{"formula": "Zr4CuZn", "sg": "P4/mcc", "xc": "r²SCAN", "electrons outside the atoms per formula unit": 0.08}
{"formula": "tetragonal Sc₄Co", "sg": "I4₁/amd, No. 141", "xc": "r²SCAN", "electrons outside the atoms per formula unit": 0.34}
{"formula": "tetragonal Y₄ScAg", "sg": "P4/mmm, No. 123", "xc": "r²SCAN", "electrons outside the atoms per formula unit": 0.39}
{"formula": "orthorhombic SrY₈", "sg": "Fmmm, No. 69", "xc": "r²SCAN", "electrons outside the atoms per formula unit": 0.74}